First-principles data

When TlGe2PTe4 (No. 160) is calculated with DFT-r2SCAN, the E_f is 0.0 eV per atom.